{"compound": "cubic NaAu3TiTe4", "space_group": "P-43m, No. 215", "system": "neutral vacancy on the Ti sublattice, simulation box of 36 atoms", "method": "HSE06 hybrid DFT", "remark": "doubtful", "net spin moment of the cell [μB]": 2}
{"compound": "monoclinic ScNiF5", "space_group": "C2/c, No. 15", "system": "neutral interstitial He atom, simulation box of 28 atoms", "method": "r2SCAN meta-GGA", "remark": "not the ground state", "net spin moment of the cell [μB]": 8, "largest spin moment on one atom [μB]": 1.763}
{"compound": "monoclinic AgGeAsO5", "space_group": "C2/c, No. 15", "system": "neutral vacancy on the As sublattice, simulation box of 32 atoms", "method": "r2SCAN+rVV10", "net spin moment of the cell [μB]": 3, "largest spin moment on one atom [μB]": 0.528}
{"compound": "monoclinic Cs2MnCl4 (cesium tetrachloromanganate(II))", "space_group": "C2/m, No. 12", "system": "Sb-on-Mn substitution, on 1 of 4 sublattice sites", "method": "DFT (PBEsol)", "net spin moment of the cell [μB]": 4.001, "largest spin moment on one atom [μB]": 4.357}
{"compound": "monoclinic Ga2PAs", "space_group": "Pm, No. 6", "system": "Sn-on-P substitution (site 1 of 4), on 1 of 8 sublattice sites", "method": "r2SCAN meta-GGA", "remark": "doubtful", "net spin moment of the cell [μB]": 0.333, "largest spin moment on one atom [μB]": 0.056}
{"compound": "LiLa2FeO6", "space_group": "R-3", "system": "neutral O interstitial, 40-atom cell", "method": "LDA+U", "remark": "not the ground state", "net spin moment of the cell [μB]": 12, "largest spin moment on one atom [μB]": 2.902}
{"compound": "tetragonal Cs3FeBr5", "space_group": "I4/mcm, No. 140", "system": "Bi-on-Fe substitution, on 1 of 4 sublattice sites", "method": "TASK", "net spin moment of the cell [μB]": 13, "largest spin moment on one atom [μB]": 3.529}
{"compound": "triclinic In2SiO5", "space_group": "P-1, No. 2", "system": "Pb-on-In substitution (site 4 of 4), on 1 of 8 sublattice sites", "method": "r2SCAN+rVV10", "net spin moment of the cell [μB]": 0.926, "largest spin moment on one atom [μB]": 0.184}
{"compound": "4H-zinc sulphide", "system": "Ru-on-Zn substitution (site 2 of 2), on 1 of 16 sublattice sites", "method": "DFT (PBEsol)", "net spin moment of the cell [μB]": 2, "largest spin moment on one atom [μB]": 1.094}
{"compound": "Ba2Sr7", "space_group": "P-31m", "system": "neutral H interstitial, 27-atom cell", "method": "r2SCAN+D3(BJ)", "remark": "doubtful: the moment doesn't fit the electron count, so bands are partly filled on this k-mesh", "net spin moment of the cell [μB]": 2, "largest spin moment on one atom [μB]": 0.030}
{"compound": "beta-gallium(II) sulfide", "system": "vanadium-on-S substitution, on 1 of 16 sublattice sites", "method": "DFT-LDA", "remark": "doubtful: the moment doesn't fit the electron count, so bands are partly filled on this k-mesh", "net spin moment of the cell [μB]": 3.875, "largest spin moment on one atom [μB]": 2.652}
{"compound": "wolframite-type magnesium tungsten oxide", "space_group": "P2/c, No. 13", "system": "Er-on-W substitution, on 1 of 4 sublattice sites", "method": "DFT (PBEsol)", "net spin moment of the cell [μB]": 6, "largest spin moment on one atom [μB]": 3.162}
{"compound": "monoclinic MgGaAlO4", "space_group": "Cm, No. 8", "system": "neutral Mg-on-Ga antisite, simulation box of 28 atoms", "method": "BEEF-vdW", "net spin moment of the cell [μB]": 0.999, "largest spin moment on one atom [μB]": 0.218}
{"compound": "theta-aluminum oxide", "space_group": "C2/m, No. 12", "system": "Pb-on-Al substitution (4-fold site), on 1 of 16 sublattice sites", "method": "TASK", "net spin moment of the cell [μB]": 0.994, "largest spin moment on one atom [μB]": 0.240}
{"compound": "delafossite CuGaO2", "space_group": "R-3m", "system": "Mo substituting for Ga, 25% Mo", "method": "r2SCAN meta-GGA", "net spin moment of the cell [μB]": 3}
{"compound": "orthorhombic LiMnO2 (lithium manganese(III) oxide)", "space_group": "Fddd, No. 70", "system": "Zn-on-Li substitution, on 1 of 8 sublattice sites", "method": "r2SCAN+rVV10", "net spin moment of the cell [μB]": 1, "largest spin moment on one atom [μB]": 4.147}